DFT results

formula, symmetry, system, theory, remark, result
Ti2AlC, R-3m, -, hybrid DFT (HSE06), -, density of states within about 0.4 eV of the Fermi level 0.275 states/eV per atom
TiRhPtCu, P-1, -, DFT (r2SCAN), -, density of states within about 0.4 eV of the Fermi level 0.319 states/eV per atom; shear modulus (Hill average) 103.0 GPa; Young's modulus (Hill average) 268.1 GPa; Poisson's ratio (Hill average) 0.301; longitudinal speed of sound in a polycrystal 5.423 km/s; transverse speed of sound in a polycrystal 2.892 km/s
Ta3NbTi2C6, P3m1, "Mn incorporated on the Ti sublattice (Mn_Ti) (site 1 of 2), 1/8 substitution", hybrid DFT (HSE06), -, density of states within about 0.4 eV of the Fermi level 0.275 states/eV per atom; spin polarisation near the Fermi level 7.95 %; net spin moment of the cell 3.804 μB; largest spin moment on one atom 3.668 μB
TaNb2Mo3, P4/mmm, "Ti incorporated on the Nb sublattice (Ti_Nb), 1/8 substitution", DFT-PBEsol, -, density of states within about 0.4 eV of the Fermi level 0.788 states/eV per atom
HfV8MoW2, P3m1, -, DFT (LDA), -, density of states within about 0.4 eV of the Fermi level 0.807 states/eV per atom
Ca2Rh4InGa3, P-4m2, "neutral Ga vacancy defect (Vac_Ga) (5-fold site), supercell of 30 atoms", optB88-vdW, -, density of states within about 0.4 eV of the Fermi level 0.489 states/eV per atom
MgZr2, C2/m, "Na incorporated on the Zr sublattice (Na_Zr), 1/24 substitution", DFT-PBEsol, -, density of states within about 0.4 eV of the Fermi level 0.911 states/eV per atom
Ti4O5, I4/m, "W incorporated on the Ti sublattice (W_Ti), 1/16 substitution", r2SCAN+SOC, -, density of states within about 0.4 eV of the Fermi level 0.429 states/eV per atom
Nb2Fe3Co, P63/mmc, "Cu substituting for Fe, 1 in 18", BEEF-vdW, -, density of states within about 0.4 eV of the Fermi level 1.357 states/eV per atom; spin polarisation near the Fermi level -6.88 %; net spin moment of the cell 31.56 μB; largest spin moment on one atom 1.840 μB
Ti4InN2S, P-6m2, -, DFT (LDA), -, density of states within about 0.4 eV of the Fermi level 0.501 states/eV per atom
Nb, -, -, WC, -, density of states within about 0.4 eV of the Fermi level 1.447 states/eV per atom
TaSiTe, P4/nmm, "neutral antisite Si on the Te sublattice (Si_Te), supercell of 24 atoms", rVV10, -, density of states within about 0.4 eV of the Fermi level 0.458 states/eV per atom
Na3N, Pm-3m, -, optB88-vdW, -, density of states within about 0.4 eV of the Fermi level 0.649 states/eV per atom
211 MAX phase V2AlC, -, "Si incorporated on the C sublattice (Si_C), 1/8 substitution", LAK, -, density of states within about 0.4 eV of the Fermi level 0.576 states/eV per atom
WSi5C6, P2, "N incorporated on the C sublattice (N_C) (next to 3 Si and 1 W), 1/12 substitution", DFT-PBEsol, -, density of states within about 0.4 eV of the Fermi level 0.415 states/eV per atom
Sr2Ag4ZnAl3, P-4m2, -, hybrid DFT (HSE06), -, density of states within about 0.4 eV of the Fermi level 0.468 states/eV per atom
Zr2Ti5NiSi8, Pm, "neutral Si vacancy defect (Vac_Si) (site 1 of 8), supercell of 32 atoms", HISS, -, density of states within about 0.4 eV of the Fermi level 0.376 states/eV per atom
L12 AuCu3, Pm-3m, -, mBEEF, doubtful, density of states within about 0.4 eV of the Fermi level 0.279 states/eV per atom
Nb2CoSi2, C2/m, -, DFT (r2SCAN), -, density of states within about 0.4 eV of the Fermi level 0.523 states/eV per atom
Cu9Al2Ge, P4/mmm, "neutral Cu vacancy defect (Vac_Cu) (site 1 of 4), supercell of 48 atoms", DFT (r2SCAN), -, density of states within about 0.4 eV of the Fermi level 0.286 states/eV per atom
ikunolite (Bi4S3), R-3m, "Se substituting for S (6-fold site), 1 in 12", DFT (r2SCAN), -, density of states within about 0.4 eV of the Fermi level 0.174 states/eV per atom
PdAu6Sn, P-6m2, "neutral antisite Pd on the Au sublattice (Pd_Au) (site 2 of 2), supercell of 24 atoms", DFT (r2SCAN), -, density of states within about 0.4 eV of the Fermi level 0.335 states/eV per atom
Ti3Nb3Ir2, R32, "neutral Nb vacancy defect (Vac_Nb), supercell of 32 atoms", HISS, -, density of states within about 0.4 eV of the Fermi level 0.605 states/eV per atom
CuAlTiS4, Imma, "neutral Ti interstitial (Ti_i), supercell of 28 atoms", DFT (r2SCAN), -, density of states within about 0.4 eV of the Fermi level 0.434 states/eV per atom
Ba3Au9Sn2, C2/m, "neutral Sn vacancy, 28-atom cell", optPBE-vdW, -, density of states within about 0.4 eV of the Fermi level 0.373 states/eV per atom
La2Ni3AgSi4, P-4m2, "neutral Si vacancy defect (Vac_Si) (site 2 of 3), supercell of 30 atoms", hybrid DFT (HSE06), -, density of states within about 0.4 eV of the Fermi level 0.424 states/eV per atom
HfRhPtAl, I-4m2, -, BLYP, -, density of states within about 0.4 eV of the Fermi level 0.392 states/eV per atom
TiNb2C2, C2/c, "Ag incorporated on the Ti sublattice (Ag_Ti), 1/6 substitution", r2SCAN+SOC, -, density of states within about 0.4 eV of the Fermi level 0.441 states/eV per atom
Ti3Al7, P-1, "neutral antisite Al on the Ti sublattice (Al_Ti) (next to 10 Al and 2 Ti), supercell of 30 atoms", DFT (r2SCAN), -, density of states within about 0.4 eV of the Fermi level 0.437 states/eV per atom
YZnGa5, P4/mmm, "Sn incorporated on the Ga sublattice (Sn_Ga) (11-fold site), 1/20 substitution", DFT (r2SCAN), -, density of states within about 0.4 eV of the Fermi level 0.343 states/eV per atom
ScCu4P2, P42/mnm, "neutral P vacancy defect (Vac_P), supercell of 28 atoms", GAM, -, density of states within about 0.4 eV of the Fermi level 0.329 states/eV per atom
TiIr2, C2/m, "Ag incorporated on the Ir sublattice (Ag_Ir) (next to 7 Ir and 5 Ti), 1/24 substitution", r2SCAN+rVV10, -, density of states within about 0.4 eV of the Fermi level 0.567 states/eV per atom